HSE06 predicts that a selenium monovacancy (V$_{Se}$) in Cs$_3$B$_6$H$_{12}$Se$_4$Br in P6$_3$mc, no. 186 (remark: further charges may be stable) has a (+/0) CTL above the VBM of 0.28 eV and a (+/0) CTL below the CBM of 5.34 eV.
r²SCAN+rVV10 with HSE06 band edges predicts that a gallium monovacancy (V$_{Ga}$) in ordered In$_{0.5}$Ga$_{0.5}$As in I$\bar{4}$2d, no. 122 has a (2−/3−) CTL above the VBM of 0.71 eV and a (2−/3−) CTL below the CBM of 0.15 eV.
r²SCAN predicts that the Al–Fe antisite pair in FeAl (iron monoaluminide) in P4/mmm, no. 123 (charge: 0) has a formation energy of a pair of neighbouring anti-site defects of 1.08 eV.
r²SCAN predicts that the (001) surface of Mg$_{17}$GaAl$_{11}$ in Cm, no. 8 (top layer 2 Mg, then 2 Al, Mg, 2 Mg, Mg and 3 Al and, on the other side, top layer 2 Mg, then 2 Al, Mg, 2 Mg, Mg and GaAl$_2$) has an average surface energy of 0.71 J/m2 and a mean direction-averaged surface stress (tensile positive) of 1.4 N/m.